Simulation summary

HfGe (101) surface (Cmcm) by r²SCAN+rVV10 -> work function 4.24 eV
ordered Sn0.025Ge0.625Si0.35 (311) surface (P-4) by r²SCAN (remark: may be polar) -> surface energy 1.32 J/m2